single Cu atom on freestanding monolayer 1H-MoS2 with a V_Mo defect was studied in rev-vdW-DF2 on r2SCAN+rVV10 geometries (remark: not checked against measurements; the saddle is unconfirmed; leaving the opening costs more), where its E_b for penetration through the sheet, from the landing site equals 0.02 eV.
the gas-phase reaction Fe(dmamp)3 → Fe(dmamp)2 + dmamp (dmamp: 1-dimethylamino-2-methyl-2-propoxo) was studied in a collision-limit estimate on r2SCAN-D4//PBE0-D3(BJ) (remark: not checked against measurements; a ground state's spin is unsure), where its common logarithm of an upper bound on the high-pressure-limit rate constant in s⁻¹ at 200 °C equals -7.1, its common logarithm of an upper bound on the high-pressure-limit rate constant in s⁻¹ at 300 °C equals -2.1 and its common logarithm of an upper bound on the high-pressure-limit rate constant in s⁻¹ at 400 °C equals 1.5.
Within DFT (r2SCAN), oxygen interstitial (O_i) in a-In-Ga-Zn-O with In:Ga:Zn = 2:1:1 (at a site where it rests at charge 0 as a peroxide ion, with O bonded to In at 2.25 Å, In at 2.30 Å, In at 2.63 Å, and O bonded to In at 2.18 Å, In at 2.29 Å, In at 2.30 Å) (remark: a learned potential made the glass; not checked against measurements, and a related check on crystals missed; the RPA puts such levels lower in energy; one site in one model; includes a lasting rearrangement of the glass) is found to have a charge-state transition level (−2/0) under the CBM of 0.84 eV.
a free-standing HfO2 slab (parent phase: polar orthorhombic Pca21, orientation: (101), cation layers: 8) (P ∥ c, 3 H2O(ads) per face, 36 Å² cell) was studied in r2SCAN+rVV10 (remark: not checked against measurements; it may have no barrier to the lower form; sensitive to the arrangement of H; only metastable), where its vacuum level difference between the polar faces (positive minus negative) equals -3.10 eV and its ionisation energy minus that of the adsorbate-free film (taken from the bulk valence band edge, mean of both sides) equals -0.81 eV.
h-HfRuP was studied in r2SCAN with spin–orbit coupling (remark: not checked against measurements; the lattice has imaginary phonons at 295 K in one or more functionals), where its A_FS (sum of spin-up and spin-down) equals 18.5 Å⁻², its v_F (Fermi-surface average) equals 2.99 ×10⁵ m/s and its g(E_F), electronic density of states per atom at the Fermi level equals 0.719 states/(eV atom).
Within a collision-limit estimate on r2SCAN-D4//PBE0-D3(BJ), the gas-phase reaction CI2 → CI + I (remark: not checked against measurements; the program warned about an electronic state) is found to have a common logarithm of an upper bound on the high-pressure-limit rate constant in s⁻¹ at 200 °C of -6.6, a common logarithm of an upper bound on the high-pressure-limit rate constant in s⁻¹ at 300 °C of -2.7 and a common logarithm of an upper bound on the high-pressure-limit rate constant in s⁻¹ at 400 °C of 0.0.
Within DFT (r2SCAN), Al substituting for Ni at the Σ7 (321)[-111] symmetric tilt grain boundary in CsCl-type NiAl (substituting for Ni 3.5 Å from the boundary plane, one antisite atom per 0.92 nm²) (remark: not checked against measurements) is found to have a solute segregation energy, referenced to a substitutional site in bulk NiAl (negative values favour segregation) of -0.12 eV.
Within hybrid DFT (HSE06), Pd on Si's site next to interstitial H in diamond cubic Si (Fd-3m) (net spin 0 μB at charge +1 and 1 μB at charge 0) (remark: the carrier changes its orbital on the way; such barriers missed their lab check, and real ones can be far lower) is found to have a Marcus electron-capture barrier, q = +1 of 0.69 eV.
the Σ7 (111) twist grain boundary in fcc Ir was studied in PBEsol + Landauer transport (remark: the same calculation in r2SCAN missed its lab check), where its resistance-area product equals 0.479 fΩ m², its mean electron reflectivity equals 47.9 % and its area-normalized Landauer conductance equals 0.9988 ×10¹⁵ S/m².
The reaction Sc(acac)2* + F* + Sn(acac)2(g) → Sc(acac)3* + SnF(acac)(g) at a top Sc atom (originally bonded to 5 F) on ScF3(100) surface at its five-coordinated site (cell area 1.62 nm²) was studied in RPBE//r2SCAN+rVV10 (remark: not checked against measurements; a state may be metastable; crowded by its periodic images; includes a rearrangement of the surface), where its ΔE of ligand uptake equals 2.44 eV.
Within DFT (r2SCAN), SiO2 (P3121) (α-quartz structure, uniaxial tension along [10-10], all other stress components relaxed) is found to have a bond distance r_Si–O (bond with the largest elongation, ε_tensile = 0%) of 1.617 angstrom, a bond distance r_Si–O (bond with the largest elongation, ε_tensile = 1%) of 1.617 angstrom, a bond distance r_Si–O (bond with the largest elongation, ε_tensile = 2.5%) of 1.617 angstrom, a bond distance r_Si–O (bond with the largest elongation, ε_tensile = 5%) of 1.617 angstrom, a bond distance r_Si–O (bond with the largest elongation, ε_tensile = 7.5%) of 1.620 angstrom and a bond distance r_Si–O (bond with the largest elongation, ε_tensile = 8.8%) of 1.622 angstrom.
Within hybrid DFT (HSE06), V_O near the a-Al2O3/a-SiO2 interface (site in the amorphous Al2O3 film, 5.2 Å off interface 1, CN = 4 (Al)) (remark: one site in one model; a metastable level; includes a wider rearrangement of the stack; not converged with the cell's size; this method missed its lab check; includes rebonding) is found to have an E − E_V of amorphous Al2O3 for the vertical 0 → +1 transition of 2.00 eV, an E_rel (q: 0 → +1, after the vertical transition) of 1.84 eV and a ΔQ between the relaxed geometries of charge states +1 and 0 of 21.3 amu^½ Å.